DFT results

| crystal | theory | remark | upper bound on log10(k∞/s⁻¹) at 200 °C | upper bound on log10(k∞/s⁻¹) at 300 °C | upper bound on log10(k∞/s⁻¹) at 400 °C |
|---|---|---|---|---|---|
| gas-phase reaction TaF3(OH)2 → TaF2(OH)2 + F | a collision-limit estimate on ωB97M-V//PBE0-D3(BJ) | not checked against measurements | -47.0 | -35.7 | -27.9 |
| the gas-phase reaction WF5Cl → WF5 + Cl | a collision-limit estimate on ωB97M(2)//PBE0-D3(BJ) | not checked against measurements | -17.3 | -11.2 | -6.9 |
| gas-phase reaction Ru(allyl)2 → Ru(allyl) + allyl | a collision-limit estimate on PBE0-D3(BJ) | not checked against measurements; a ground state's spin is unsure | -13.4 | -7.6 | -3.5 |
| gas-phase reaction [La(SiMe3)3]2 → 2 La(SiMe3)3 | a collision-limit estimate on ωB97M(2)//PBE0-D3(BJ) | not checked against measurements | -14.5 | -7.9 | -3.4 |